Task: estimate the r2SCAN result for K substituting for Sr in Sr2Pd3GaGe4 (space group C222) (1 in 6) (remark: doubtful: it includes the strain energy of another functional's geometry).
Answer: substitution energy E_sub 1.90 eV

Q: What does r2SCAN+SOC give for Cd at the Mg position (site 1 of 2) in SrMg2Rh (space group R3m) (1 of 16 replaced)?
A: The substitution energy E_sub is -0.31 eV.

Task: estimate the SevenNet-l3i5 (machine-learned potential) result for Mn at the Ir position in IrCoPt (space group I4mm) (1 of 18 replaced).
Answer: substitution energy E_sub -0.41 eV

Task: estimate the r2SCAN+D3(BJ) result for Sn at the Sb position (site 4 of 4) in Sb4Te3 (space group C2/m) (1 of 24 replaced).
Answer: substitution energy E_sub -0.33 eV

Task: estimate the SevenNet-l3i5 (machine-learned potential) result for Li at the Mg position in MgSc2Au4Al (space group R-3m) (1 of 4 replaced).
Answer: substitution energy E_sub 0.27 eV

Task: estimate the SevenNet-l3i5 (machine-learned potential) result for Na at the Li position in K2LiSb (space group Cmcm) (1 of 8 replaced).
Answer: substitution energy E_sub 0.33 eV

Q: What does PBEsol give for Li at the Cu position (site 1 of 2) in RhCu3 (space group I4/mmm) (1 of 24 replaced)?
A: The substitution energy E_sub is -0.21 eV.

Task: estimate the PBEsol result for Ga at the Si position in Rh2CuSi (space group P4/mmm) (1 of 8 replaced).
Answer: substitution energy E_sub 0.78 eV